First-principles data

With r2SCAN+rVV10, we obtain for CsHoS₂ (#166) a root-mean-square displacement of Cs along one axis at 298 K of 0.123 Å, a root-mean-square displacement of Ho along one axis at 298 K of 0.085 Å and a root-mean-square displacement of S along one axis at 298 K of 0.091 Å.
With r2SCAN+U+rVV10 and PBEsol+U, we obtain for FeI₃Tl (#62) a low-frequency dielectric constant of 15.9.
With r2SCAN+rVV10 and HSE06, we obtain for Mg₂MnSe₃ (#44) a highest thickness-shear piezoelectric coupling K² of 3.1 %, a highest transverse thin-film piezoelectric coefficient e_31,f of 0.23 C/m² and a maximum thin-film energy harvesting figure of merit of 0.85 GPa.
With r2SCAN+SOC, we obtain for electrons in Ba₅P₄ (#64) (remark: The undoped crystal's own electrons and holes change the coefficient by 10 μV/K or more up to 10¹⁸ per cm³ at 900 K, and the second set's often at heavier doping and lower temperature too. Those values hang on the gap, and on giving electrons and holes the same relaxation time. r2SCAN usually makes a gap too narrow. HSE06 gives these bands a gap of 1.52 eV) a thermopower at 300 K for a doping level of 1e+18 cm⁻³ of -724 μV/K, a thermopower at 300 K for a doping level of 1e+19 cm⁻³ of -526 μV/K, a thermopower at 300 K for a doping level of 1e+20 cm⁻³ of -330 μV/K and a thermopower at 300 K for a doping level of 1e+21 cm⁻³ of -144 μV/K.